Simulation summary

Calculations on a Ga atom (bonded to 4 O; 3.76 Å from the defect) at an O vacancy (charge 0; the missing O was bonded to 1 Ga and 2 Zn; nearest metals Ga at 1.6 Å, Zn at 1.7 Å, Zn at 2.4 Å, Zn at 2.8 Å and Zn at 2.8 Å) in amorphous Ga-Zn-O with Ga:Zn = 1:5 with r2SCAN (remark: not checked against measurements; a learned potential made the glass; with the core hole its sign may differ) yield a Ga 1s binding energy shift in the initial-state approximation, relative to the Ga mean in the pristine film of -0.29 eV and a ΔEB(Ga 1s, initial state) with respect to the same site in the defect-free cell of 0.14 eV. Calculations on Al/Ta co-doped tetragonal Hf0.5Zr0.5O2 (P42/nmc) with 12.5% Al and 12.5% Ta on the cation sites (stress-free, one quasi-random Hf12Zr12Al4Ta4O64 cell) with LDA (remark: the same calculation in r2SCAN+rVV10 missed its lab check; the tetragonal cell is distorted, and is tetragonal only on average) yield a ⟨ε^S⟩, static relative permittivity of 26.8, a smallest eigenvalue of the static εr tensor at zero strain change of 17.5, an intermediate principal static dielectric constant at constant strain of 28.3 and a maximum principal static dielectric constant, strain-clamped of 34.6. With r2SCAN ΔSCF on r2SCAN+rVV10 geometries, we obtain for a C atom (bonded to H and 2 C) of intact adsorbed hexafluoroacetylacetone (enol) on Mo(110)-(2×1)-O (θ = 1/2, 3-fold hollow sites) (coverage 0.89 per nm²) (remark: its lab check passed, but had no case like this; at best metastable, as a reacted form is lower) a C 1s core-electron binding energy (CEBE) from EF on a scale anchored to one measured line of 284.24 eV. With HSE06 on r2SCAN geometries, we obtain for an In atom (bonded to 7 O; to 6 O without the defect; 3.15 Å from the defect) at an O vacancy holding one H (charge +1; as H on metal; the missing O was bonded to 2 In and 2 Ga; nearest metals In at 2.2 Å, Ga at 2.4 Å, Ga at 2.4 Å, In at 2.8 Å and Ga at 3.4 Å) in amorphous In-Ga-O with In:Ga = 1:1 (remark: such values missed their lab check, which had only other elements; a learned potential made the glass) a ¹¹⁵In quadrupolar coupling constant C_Q of -241 MHz. Calculations on an ordered monolayer of the alcohol C8H18O (R-OH → RO* + ½ H2, R = octyl) on clean Ru(0001) (4.54 molecules per nm², 2 per cell) with rev-vdW-DF2 (remark: this kind of calculation missed its lab check) yield a film thickness from the topmost atom of the uncoated substrate to the topmost atom of the monolayer, ignoring hydrogen of 9.7 angstrom. Calculations on tricarbonyl(1,3-cyclohexadiene)ruthenium adsorbed on a full inhibitor layer of (dimethylamino)trimethylsilane (bound by SiMe3(NMe2) + H* → SiC3H9* + C2H7N; 2.8 per nm²), less one molecule per cell, on amorphous SiO2 with 4.1 OH/nm² (1.45 nm² cell) with transition-state theory on ωB97M-V//r2SCAN+rVV10 (remark: not checked against measurements; one patch of a glass that a learned potential made; the slab has a lower form; with estimated vibrations) yield an activation energy of non-dissociative desorption at 250 °C (Arrhenius) of 0.64 eV, a log10 of the molecular desorption rate constant in s⁻¹ at 150 °C of 10.4, a log10 of the molecular desorption rate constant in s⁻¹ at 250 °C of 11.8 and a log10 of the molecular desorption rate constant in s⁻¹ at 350 °C of 12.8. With r2SCAN-D4//ωB97X-D3(BJ), we obtain for the gas-phase ion-pair formation e⁻ + RuCp(CO)2 → RuCp(CO)⁻ + CO⁺ + e⁻ (remark: not checked against measurements) a thermodynamic threshold (T = 0 K) of 15.10 eV. With PBE0-D3(BJ)/SMD//B3LYP-D4, we obtain for the aqueous VO(OH)2-OVO(OH)2 + F⁻ reaction (V–O cleavage, V2O5 cluster model) (3 further explicit waters, etchant at 1 mol/L, a path on which the metal first binds the new group) (remark: this method missed its lab check; in ωB97M-V/SMD it lies below a neighboring minimum, so is no barrier from that side; includes the metal's uptake of water; the metal may hold too few waters; forms with a further bridge, which can be much lower, were left out) a G(TS2, 2 H transfers) − G(separated reactants) at 25 °C of -4.5 kJ mol⁻¹. With r2SCAN+SOC, we obtain for Cu2La (space group No. 191) (r2SCAN structure) an average Fermi velocity of 6.34 ×10⁵ m/s. With transition-state theory on HSE06-D3(BJ)//r2SCAN+rVV10, we obtain for MoO2Cl2 adsorbed on a full inhibitor layer of ethanol (bound by EtOH + OH* → C2H5O* + H2O; 5.4 per nm²) on amorphous Al2O3 with 7.2 OH per nm² (1.11 nm² cell, gas at 10 Pa) (remark: not checked against measurements; one patch of a glass that a learned potential made; the slab has a lower form; with estimated vibrations) a log10 of the fractional coverage of physisorbed or chemisorbed intact molecules in equilibrium with the gas at 400 °C, not counting reactions of -7.1. Calculations on an O atom (bonded to H and C, and to Zn of the surface; donating an H bond to O) of intact adsorbed acetic acid on hydroxylated (0001) surface of wurtzite ZnO with 5.6 bridging OH groups per nm² (coverage 0.92 per nm²) with PBEsol ΔSCF on r2SCAN+rVV10 geometries (remark: the slab has an unscreened polarization field; the slab's own field lowers the top's lines by roughly 0.2 eV against the substrate's; at best metastable, as a reacted form is lower; a bond of the surface opens) yield a BE(O 1s) relative to E_vac of the surface prior to adsorption (single-line experimental calibration) of 535.49 eV and an O 1s relative binding energy (substrate line set to zero) of 1.96 eV. With ωB97M-V/SMD//B3LYP-D4, we obtain for the Si-C bond-breaking step in wet etching of low-k SiCOH (modeled by the SiF3-CH3 cluster) by HF in water (1 further explicit water, etchant at 1 mol/L, associative path) (remark: this method missed its lab check; in ωB97M-V/SMD it lies below a neighboring minimum, so is no barrier from that side) a relative Gibbs energy of TS1 (Si-F bond forming and H transfer, 25 °C, separated reactants taken as zero) of 47.5 kJ mol⁻¹.